The reaction HfCp2Me2 → Hf(C5H5)2Me* + Me* (HfCp2Me2 = bis(cyclopentadienyl)dimethylhafnium) at a full inhibitor layer of ethanol (bound by EtOH → C2H5O* + ½ H2; 6.7 per nm²), less one molecule per cell, on clean W(110) (A = 1.48 nm² per cell) was studied in r²SCAN+rVV10 (remark: an unconfirmed saddle; the reference layer relaxed to a lower form), where its TS bond length of the reacting Hf–C pair equals 3.33 Å and its TS bond length of the reacting C–W pair equals 2.96 Å.
Within r²SCAN+rVV10, the reaction Hf(MeCp)2Me(OMe) → Hf(MeCp)2(OMe)* + Me* (Hf(MeCp)2Me(OMe) = methoxo(methyl)bis(methylcyclopentadienyl)hafnium) at a full inhibitor layer of 3-hexyne (bound by hexyne → C6H9* + ½ H2; 2.7 per nm²) on clean Cu(111) (A = 1.48 nm² per cell) (remark: an unconfirmed saddle; the inhibitors move aside, over an unknown barrier) is found to have a TS bond length of the reacting Hf–C pair of 3.44 Å and a TS bond length of the reacting C–Cu pair of 2.11 Å.